Q: What does DFT-HSE06 give for an Y atom occupying a Te lattice site in alpha-TeO2 (remark: this charge state isn't settled)?
A: The minimum Y–O interatomic distance in charge state +3 is 2.20 Å, the yttrium displacement from the lattice site in the +3 charge state is 1.05 Å, the minimum Y–O interatomic distance in charge state +2 is 2.22 Å, the yttrium displacement from the lattice site in the +2 charge state is 0.90 Å, the minimum Y–O interatomic distance in charge state -1 is 2.17 Å and the yttrium displacement from the lattice site in the -1 charge state is 0.36 Å.

Q: What does DFT-HSE06 give for an Y atom occupying a Hf lattice site in ordered Hf0.5Zr0.5O2 [P-1, no. 2] (atomically ordered alloy)?
A: The minimum Y–O interatomic distance in charge state +1 is 2.17 Å, the yttrium displacement from the lattice site in the +1 charge state is 0.17 Å, the minimum Y–O interatomic distance in charge state -1 is 2.17 Å and the yttrium displacement from the lattice site in the -1 charge state is 0.04 Å.